First-principles data

LDA (VWN) run on monoclinic Ni2InSb (P21), at 6 GPa finished: density of states within about 0.2 eV of the Fermi level = 0.434 states/eV per atom
PBEsol run on NbC (P63/mmc), at 10 GPa finished: density of states within about 0.2 eV of the Fermi level = 0.527 states/eV per atom
rVV10 run on monoclinic InGaNSb (Cm) (remark: doubtful) finished: density of states within about 0.2 eV of the Fermi level = 0.255 states/eV per atom
PBEsol run on trigonal Cu2ZnSnO4 (P-3m1) finished: density of states within about 0.2 eV of the Fermi level = 0.574 states/eV per atom
PBEsol run on hexagonal CrBC (P-6m2) finished: density of states within about 0.2 eV of the Fermi level = 0.724 states/eV per atom, mean Fermi velocity = 3.461 10⁵ m/s
PBEsol run on TaSiC2 (P63mc), +1.8% shear strain between [1-100] and [11-20] finished: density of states within about 0.2 eV of the Fermi level = 0.357 states/eV per atom, energy relative to the unstrained cell = 1.636 meV/atom, shear stress = 2.388 GPa
LDA run on LiErSe2 (R-3m) (remark: doubtful) finished: density of states within about 0.2 eV of the Fermi level = 3.945 states/eV per atom, spin polarisation near the Fermi level = -96.14 %
PBEsol run on TiN (titanium mononitride) finished: density of states within about 0.2 eV of the Fermi level = 0.417 states/eV per atom, mean Fermi velocity = 7.165 10⁵ m/s
PBE run on hexagonal Pd6Si2Ge (P-6) finished: density of states within about 0.2 eV of the Fermi level = 0.211 states/eV per atom
r²SCAN run on CrMn2Si (Fm-3m) finished: density of states within about 0.2 eV of the Fermi level = 0.593 states/eV per atom, mean Fermi velocity = 2.440 10⁵ m/s
LDA (VWN) run on Cd2AsF (R3m), at 2 GPa (remark: doubtful) finished: density of states within about 0.2 eV of the Fermi level = 0.047 states/eV per atom
WC run on Pt (platinum) finished: density of states within about 0.2 eV of the Fermi level = 1.803 states/eV per atom, mean Fermi velocity = 4.335 10⁵ m/s